DFT-PBEsol run on AgSiF₆ (P1̄) finished: lowest optical phonon at the zone centre (negative if imaginary) = 76.30 cm⁻¹
optB88-vdW run on Hf₂PtTe₆ (P3̄m1) finished: lowest optical phonon at the zone centre (negative if imaginary) = 20.94 cm⁻¹
DFT-PBEsol run on Li₂Be₂PAs (P4mm) finished: lowest optical phonon at the zone centre (negative if imaginary) = 151.8 cm⁻¹, mean electronic relative permittivity = 8.861, mean lattice thermal conductivity at 300 K = 7.807 W/(m K), lattice thermal conductivity across the c axis at 300 K = 9.468 W/(m K), mean lattice thermal conductivity at 300 K with a single isotope of each element = 7.838 W/(m K), long-wavelength refractive index (mean over directions) = 2.977
DFT-PBEsol run on LuInAl2O6 (P-3m1) finished: lowest optical phonon at the zone centre (negative if imaginary) = 85.46 cm⁻¹, mean electronic relative permittivity = 3.983, long-wavelength refractive index (mean over directions) = 1.996, birefringence (extraordinary less ordinary index) = -0.061
DFT-PBEsol run on Cd₃ZnS₃Te (P3m1), -1.5% biaxial strain in the (0001) plane finished: lowest optical phonon at the zone centre (negative if imaginary) = 21.99 cm⁻¹
DFT-PBEsol run on Sr₃As₂ (P3̄m1) finished: lowest optical phonon at the zone centre (negative if imaginary) = 89.32 cm⁻¹
r2SCAN+D3(BJ) run on La₄Se₃SAt₄ (Cm) finished: lowest optical phonon at the zone centre (negative if imaginary) = 36.72 cm⁻¹
DFT-PBEsol run on VZn₂ (P6/mmm) (remark: not the ground state; doubtful) finished: lowest optical phonon at the zone centre (negative if imaginary) = 83.55 cm⁻¹
DFT-r2SCAN run on CsAuMgTe2 (Cmme), +3% biaxial strain in the (010) plane, other dimensions held finished: lowest optical phonon at the zone centre (negative if imaginary) = 11.16 cm⁻¹
DFT-PBEsol run on Ra₂SeF₂ (I4/mmm) finished: lowest optical phonon at the zone centre (negative if imaginary) = 56.39 cm⁻¹, mean electronic relative permittivity = 4.191, long-wavelength refractive index (mean over directions) = 2.047, birefringence (extraordinary less ordinary index) = -0.159
HSE06+D3(BJ) run on In₂BiSbS₂ (Cm) finished: lowest optical phonon at the zone centre (negative if imaginary) = 49.29 cm⁻¹
DFT-HSE06 run on Pb₄Zr₃O₁₀ (I4/mmm), on the lattice of Ba4Zr3O10 finished: lowest optical phonon at the zone centre (negative if imaginary) = -131.3 cm⁻¹
DFT-PBEsol run on HfNbV₄ (F4̄3m) finished: lowest optical phonon at the zone centre (negative if imaginary) = 153.0 cm⁻¹
DFT-PBEsol run on monoclinic WO₃ (P2₁/c), +3% uniaxial strain along [010] (remark: doubtful: the cells may differ in a second way, such as a distortion that only some of them made, so their differences needn't come from the stated change) finished: lowest optical phonon at the zone centre (negative if imaginary) = -31.66 cm⁻¹
MACE-MPA-0 (machine-learned potential) run on Al₄ZrTiO₁₀ (Amm2) finished: lowest optical phonon at the zone centre (negative if imaginary) = 63.29 cm⁻¹
DFT-HSE06 run on RbVBr₆ (C2/m) finished: lowest optical phonon at the zone centre (negative if imaginary) = 18.66 cm⁻¹